Q: What does r²SCAN+rVV10 give for initially unpassivated, dimerized germanium (100) in the buckled p(2×2) structure, after adsorbing 6.3 sulfur atoms per nm² (1.28 nm² slab cell) (remark: a rebuilt layer, which a real surface needn't reach)?
A: The number of broken back bonds in the cell is 6.

Task: estimate the r²SCAN+rVV10 result for initially bare diamond(100), with symmetric dimers (2×1), after adsorbing 7.9 Cl per nm² (1.01 nm² cell) (remark: r2SCAN+rVV10's magnetism here may be an artefact).
Answer: number of broken back bonds in the cell 0

Q: What does r²SCAN+rVV10 give for Ir(111), with a quarter layer of O in fcc hollows (2×2), after adsorbing 3.9 F per nm² (1.02 nm² cell)?
A: The number of broken back bonds in the cell is 0.

Task: estimate the r²SCAN+rVV10 result for initially pristine α-Al2O3(1-102) with HF adsorbed at 6.6 nm⁻² (1.22 nm² slab cell).
Answer: number of broken back bonds in the cell 0